Calculated properties

C16H6N4O4 (P21), at 6 GPa; rVV10; min. optical phonon freq. at Γ (imag. as negative) 47.58 cm⁻¹